First-principles data

With r2SCAN meta-GGA, we obtain for La₃Cu₃BiSb₃ (space group R3m) an E_form of -0.80 eV per atom.